With HSE06 on r2SCAN geometries, we obtain for an O atom (bonded to 1 In, 1 Ga and 1 Zn at 1.83 to 2.09 Å) in amorphous In-Ga-Zn-O (In:Ga:Zn = 4:1:1) (defect-free quenched configuration #7) (remark: such values missed their lab check; a learned potential made the glass) a C_Q (e²qQ/h) of ¹⁷O of 4.80 MHz. With DFT-PBEsol, we obtain for perovskite CaTiO3 with 1 Zn for Ti and 2 Ta for Ti in 8 formula units (lowest arrangement found, stress-free, space group P1, pseudocubic axes a ≤ b ≤ c) (remark: the same calculation in PBEsol on the r2SCAN+rVV10 structure missed its lab check) a high-frequency dielectric constant along a of 5.62, a b-axis optical permittivity of 5.62 and a high-frequency dielectric constant along c of 5.49. Calculations on the Sn_In–Mg_In complex in bixbyite indium(III) oxide (Ia-3) (charge +1, spin 1/2, on the In site with 6 O at a mean 2.18 Å and the In site with 6 O at a mean 2.19 Å, about C1 symmetry, nucleus: In with 6 O at 2.13 to 2.27 Å, 4.64 Å from the atom with the most spin) with r2SCAN on HSE06 geometries yield a ¹¹⁵In nuclear quadrupole coupling constant of 83.9 MHz and a Voronoi atomic spin population ρ of 0.002 electrons. Calculations on gaseous Ga(OMe)3 (name: trimethoxogallium) with binary-encounter-Bethe (BEB) theory on Hartree-Fock orbitals with an ωB97M-V threshold (remark: this method missed its lab check) yield a maximum of the total ionization cross section σ_ion(E) for electron collisions of 15.5 Å². With r2SCAN + a Boltzmann size-effect model, we obtain for orthorhombic CaIn₄Ni (Cmcm) (J ∥ [100] on (001), single crystal, Fuchs-Sondheimer-type diffuse surfaces with p = 0) (remark: not checked against measurements; its bulk resistivity comes from a calculation that missed its lab check) a square-wire resistivity at 295 K and 5 nm linewidth of 31.7 μΩ·cm, a square-wire resistivity at 295 K and 10 nm linewidth of 20.6 μΩ·cm and a square-wire resistivity at 295 K and 20 nm linewidth of 14.9 μΩ·cm. With rev-vdW-DF2, we obtain for the reaction Rh(EtCp)(cod)* → Rh(EtCp)* + cod* on Rh(111) precovered with 1.3 (EtCp) per nm² (1.57 nm² cell, cod: 1,5-cyclooctadiene) (remark: DFT didn't follow the whole path) a breaking Rh-C bond distance at the TS of 2.08 angstrom, a transition-state imaginary-mode wavenumber with immobile slab atoms, sign dropped of 160 cm^-1, a net adsorbate charge at the transition state from Bader analysis of 0.09 e and a zero-point energy correction to the forward activation energy of -0.14 eV. Calculations on the etch step (*Si)2CH2 + H(g) → (*Si)CH3 + *Si• (H• breaking the C-Si back bond, from the C side; once the site has reacted with 1 H2) on (000-1)-oriented 4H-SiC in which every outermost carbon atom carries one hydrogen atom (0.98 nm² slab model) with r2SCAN+rVV10 (remark: not checked against measurements; on the hexagonally stacked one of this polytype's two terraces) yield an adsorption energy E_ads before reaction (negative = exothermic) of -0.09 eV and a ΔE_rxn from isolated reactants to product of -1.67 eV. Calculations on the Oᵢ–Cl_O complex in α-aluminum oxide (charge 0, spin 1/2, about C1 symmetry, nucleus: Cl with 4 Al at 2.16 to 2.31 Å, part of the defect, 3.12 Å from the atom with the most spin) with r2SCAN on HSE06 geometries (remark: this charge is never the stable one; the isotropic part lacks core polarization; in a test radical the isotropic part was over 25% off the all-electron value) yield a Fermi contact term for ³⁵Cl of -2.90 MHz and an anisotropic ³⁵Cl hyperfine parameter b (A∥ = a + 2b) of 0.14 MHz. With HSE06-D3//r2SCAN+rVV10, we obtain for SiH₂Cl₂ on the AlN(0001) surface with three F atoms per four top-layer Al (non-dissociative adsorption, θ = 1.00 nm⁻²) (remark: not checked against measurements; the slab has an unscreened polarization field; at best metastable, as a reacted form is lower in r2SCAN+rVV10; a bond of the surface opens) an adsorption energy, negative when adsorption is favourable of -1.75 eV. With PBE0-D3(BJ)//ωB97X-D3(BJ), we obtain for the gas-phase dissociative ionization e⁻ + SbH2(NMe2) → SbH2 + NMe2⁺ (rearranged) + 2 e⁻ (remark: not checked against measurements) a thermochemical threshold at 0 K of 7.82 eV. With rev-vdW-DF2, we obtain for the band of the O-H stretch of weakly hydrogen-bonded OH bonded to Si (the lower in wavenumber of 2 such; one mode per cell) at the reacting site before the step O-H* + Si(nPr)Cl3 → O-SiCl3* + C3H8 on low-cristobalite SiO₂(101) (single-silanol coverage: 4.9 nm⁻²) (A_cell = 1.6 nm²) an average length of the stretching bonds of 0.981 angstrom. Calculations on MoI₄* → MoI₃* + I* on Cl-precovered, Si-terminated Mo₃Si(110) (7.4 Cl/nm²) (lateral cell area: 1.35 nm²) with optB88-vdW//rev-vdW-DF2 (remark: the same calculation in rev-vdW-DF2 missed its lab check on clean surfaces' barriers; the layer rearranges into a higher form than its reference, and a lower one may exist) yield an activation barrier relative to the adsorbed reactant of 0.30 eV. Calculations on the reaction SiH₃N(CH₃)₂* → N(CH₃)₂* + SiH₃* on Co/Si-terminated CoSi(100) precovered with 4.3 PF₃ per nm² (lateral cell area: 1.17 nm²) with harmonic transition-state theory on r2SCAN+rVV10//rev-vdW-DF2 (remark: the same calculation in rev-vdW-DF2 missed its lab check on clean surfaces' barriers; only an estimate, as no saddle converged; the slab's lower magnetic state isn't used; may be too fast, as any rise to the separated fragments isn't counted) yield a log10(reaction probability per collision from the gas) at 300 °C, site blocking by the layer ignored of -11.7. With DFT-r2SCAN, we obtain for trigonal lanthana (P-3m1) (A-type phase, stretched along [2-1-10] under uniaxial stress) (remark: this method missed its lab check; in r2SCAN an instability sets in before the peak) an ideal strength in tension (first peak of the true stress vs. strain curve) of 15.9 GPa and a theoretical strength as a fraction of the modulus of elasticity E of 0.183. Calculations on perovskite-phase SrZrO₃ with Mg occupying 1 of the Zr sites and La occupying 2 of the Sr sites in 8 formula units (stress-free P1 structure, lowest-energy arrangement identified) with r2SCAN+rVV10 (remark: not checked against measurements) yield a mean strontium–ligand distance of 2.657 angstrom, a shortest Sr–ligand distance of 2.467 angstrom, a Sr-site ECoN of 7.5, a maximum displacement of strontium atoms from their ideal sites of 0.30 angstrom, a mean lanthanum–ligand distance of 2.554 angstrom and a shortest La–ligand distance of 2.371 angstrom. Calculations on the reaction Ru(C2H5)Cp(CO)2* → Ru(C2H5)Cp(CO)* + CO* on Ru(10-11) with rev-vdW-DF2 (remark: this method puts whole depositions too far uphill; a bond is so stretched that an adsorbate may be little more than its pieces) yield a reaction energy E_rxn, non-interacting separate adsorbates of -1.21 eV. Calculations on the Zr_Y–Si_Y complex in cubic yttria (Ia-3) (charge +1, spin 1/2, on the Y site with 6 O at a mean 2.28 Å and the Y site with 6 O at a mean 2.28 Å, about C1 symmetry, nucleus: Si with 4 O at 1.66 to 1.69 Å, part of the defect, 3.84 Å from the atom with the most spin) with DD-PBE0 on HSE06 geometries (remark: this charge is never the stable one; the isotropic part lacks core polarization) yield a ²⁹Si isotropic hf coupling (Axx + Ayy + Azz)/3 of -21.4 MHz and an A_dip(²⁹Si) (A∥ = A_iso + 2A_dip) of -0.89 MHz. Calculations on Mg on Hf's site next to Ta on Hf's site in monoclinic HfO2 (P21/c) (charge -2, spin 1/2, about C1 symmetry, nucleus: O with 1 Ta at 2.02 Å and 2 Hf at 2.06 to 2.11 Å, 2.02 Å from the atom with the most spin) with r2SCAN on HSE06 geometries (remark: in a test radical the isotropic part was over 25% off the all-electron value) yield an isotropic ¹⁷O hyperfine constant A_iso of -0.48 MHz and a uniaxial hyperfine constant b of the oxygen-17 nucleus (A∥ = a + 2b) of -2.92 MHz. Calculations on subsurface F_i below the stepped Mo(321) surface (least strongly bound atom of the F adlayer (10.8 nm⁻², 6 per cell), lowest-energy site at a depth of 2.15 to 4.3 Å, other adatoms remaining on the surface) with r2SCAN+rVV10 on rescaled rev-vdW-DF2 geometries (remark: the same calculation in rev-vdW-DF2 missed its lab check on pure metals) yield an energy relative to adsorbed F of 5.39 eV. Calculations on EtOH adsorbed on bare Cu(110) (coverage 0.93 per nm², intact) with r2SCAN+rVV10 yield an E_def,surf of 0.02 eV, an adsorbate contribution to the deformation energy of 0.02 eV, an interaction energy of adsorbate and substrate frozen in their adsorbed geometries of -0.91 eV and a dispersion component of the adsorption energy from the nonlocal correlation functional of -0.27 eV. Calculations on an O atom (bonded to 2 In and 2 Zn; 3.47 Å from the defect) at an O vacancy (charge 0; the missing O was bonded to 3 Zn; nearest metals Zn at 1.5 Å, Zn at 1.7 Å, Zn at 1.7 Å, Zn at 2.9 Å and Zn at 3.2 Å) in amorphous In-Zn oxide (In:Zn = 1:2) with DFT-r2SCAN (remark: such values missed their lab check; a learned potential made the glass; the sign means little, as η is near 1) yield a C_Q (e²qQ/h) of ¹⁷O of -2.97 MHz and a quadrupole asymmetry parameter η of 0.90. With harmonic transition-state theory on r2SCAN+rVV10//rev-vdW-DF2, we obtain for the reaction Ti(CH3)2Cp2* → Ti(CH2)(CH3)Cp2* + H* on Si-terminated C54-TiSi2(111) precovered with 8.8 Cl per nm² (lateral cell area: 1.82 nm²) (remark: the same calculation in rev-vdW-DF2 missed its lab check on clean surfaces' barriers; the surface itself rearranges; the layer rearranges into a lower form than its reference; the barrier may be far too high, as the path may not begin at the reactant's lowest pose; counts from the reactant's rearranged layer; the top may be too high, as its layer is in a higher form than the reactant's; may include a further rebuilding of the surface; only an estimate, as no saddle converged; may be too fast, as any rise to the separated fragments isn't counted) a log10(k1/s⁻¹), forward step, T = 200 °C of -18.9, a log10(k1/s⁻¹), forward step, T = 300 °C of -13.2 and a log10(k1/s⁻¹), forward step, T = 400 °C of -9.2. With DFT-PBEsol, we obtain for Pca2₁ ZrO₂ with Sr on 3.12% and W on 3.12% of the cation sites (σ = 0, Zr₃₀SrWO₆₄ SQS (one configuration), lowest path found for P reversal of 32 f.u., no constraint on the path) (remark: not checked against measurements) an energy barrier for polarization reversal of 17.8 meV per formula unit. Calculations on the reaction AlHI2* → AlI2* + H* on Al-terminated NiAl(100) with harmonic transition-state theory on r2SCAN+rVV10//rev-vdW-DF2 (remark: the same calculation in rev-vdW-DF2 missed its lab check on barriers; an adsorbate has partly split) yield a log10 kb (s⁻¹ per site, unit coverages) at 300 °C of 8.7. With ωB97M-V/SMD//B3LYP-D4, we obtain for aqueous-phase scission of the scandium–oxygen bond in ScCl₂(H₂O)-OSc(OH)₂(H₂O) (a molecular model for Sc₂O₃) by HCl (with 3 extra explicit solvent waters and 1 molar etchant (already assembled), an alternative to the lowest-lying pathway found, new ligand first attaches to the metal center) (remark: this method missed its lab check; the metal has fewer neighbors than in many solids, so may react far more easily than its film; the metal may hold too few waters; ωB97M-V's barriers on metals are below measured ones; forms with a further bridge, which can be much lower, were left out) a Gibbs free energy of activation ΔG‡ at 25 °C for the greatest climb from the reactants or any previously reached minimum of 62.5 kJ/mol. With DFT-HSE06, we obtain for Pd interstitial migration in cubic zinc sulphide (path: the lowest for long-range travel, charge 0) (remark: not checked against measurements) an activation barrier for hopping of 0.40 eV, a volume of migration, defined as +∂Em/∂p of 4.2 Å^3, a minimum ∂Em/∂ε_biax over orientations, (001) plane, tensile strain positive of -17 meV/%, a highest slope of migration energy vs. tensile biaxial strain in the (001) plane among hop orientations of -15 meV/%, a smallest signed change in migration barrier per unit tensile strain over all orientations, uniaxial stress along [110] of -19 meV/% and a (∂Em/∂ε)_max over orientations, uniaxial stress along [110], tension positive of 4 meV/%. With harmonic transition-state theory on optB88-vdW//rev-vdW-DF2, we obtain for Al(CH₃)Cl₂* → AlCl₂* + CH₃* on the Al/Cu-terminated η2-CuAl(001) surface, indexed with b < c < a (remark: the same calculation in rev-vdW-DF2 missed its lab check on barriers) a log10(k1/s⁻¹), forward step, T = 200 °C of 5.9, a log10(k1/s⁻¹), forward step, T = 300 °C of 7.1, a log10(k1/s⁻¹), forward step, T = 400 °C of 7.9, a log10 kb (s⁻¹ per site, unit coverages) at 300 °C of 9.4 and a common logarithm of the reaction probability per molecule striking the surface from the gas at 300 °C of 0.0. With DFT-r2SCAN, we obtain for an O atom (of a hydroxyl; neighbours Ga at 1.88 Å (which has 4 O), In at 2.18 Å (6 O); H at 0.969 Å; 0.97 Å from the defect) at interstitial H (charge +1; as a hydroxyl; nearest metals Ga at 2.4 Å, In at 2.6 Å, Zn at 2.7 Å, Ga at 2.9 Å and Zn at 3.4 Å) in low-density amorphous InGaZnO₄ (5.24 g/cm³) (remark: not checked against measurements; a learned potential made the glass; without the cell's charged background, about 0.2 eV higher per unit of positive charge; with the core hole its sign may differ) a ΔEB(O 1s, initial state) with respect to the pristine-film O average of 1.19 eV and an initial-state contribution to the O 1s binding energy shift, referenced to the same atom with no defect present of 1.89 eV. With B3LYP-D4/C-PCM with 12 explicit outer waters, we obtain for the aqueous [Si(C₉H₆NO)(OH)₄]⁻ ion (trigonal bipyramidal, singlet, ligand bound by 1 phenolic O; ligand, in any protonation state: 8-hydroxyquinolinate) an average of the Si–O(Ar) bond lengths of 1.792 angstrom, a mean Si–O(hydroxido) bond length of 1.707 angstrom, a number of hydrogen bonds donated to outer-sphere water molecules of 2 and a number of HOH···solute hydrogen bonds from the outer waters of 7. Calculations on the reaction cyclo[CH(SiH2)CHCHCHCH]* → (Cp)* + SiH2* on Co/Si-terminated CoSi2(110) with r2SCAN+rVV10//rev-vdW-DF2 (remark: not checked against measurements) yield a reaction energy E_rxn, non-interacting separate adsorbates of -0.11 eV. Calculations on the etch step (*Ge)GeF3 + F(g) → *Ge• + GeF4(g) (F• breaking the last Ge-Ge back bond) on Ge(111), with one H on each top Ge atom (1.25 nm² cell) with HSE06-D3(BJ)//r2SCAN+rVV10 (remark: not checked against measurements; its electronic state is in doubt) yield a reaction energy from the separated reactants to the separated products of -1.88 eV. Calculations on a surface Cu atom (bonded to O, and to Zn of the adsorbate; 1.2 Å below the adsorbate-free surface's top heavy atom) beside reacted ZnEt2 (split into C2H5Zn (on Cu and O) and C2H5O (with O from the slab, with no bond to the surface)) on clean Cu₂O(111) (coverage 0.81 × 10¹⁴ cm⁻²) with PBEsol ΔSCF on r2SCAN+rVV10 geometries (remark: its lab check passed, but had no case like this; another termination may be more stable; the surface is metastable, as it has a lower form; includes a rearrangement of the slab; other products may be lower; less sure for a transition metal in a compound) yield a binding energy offset of the copper 2p3/2 photoemission peak from the substrate's own peak of 0.45 eV.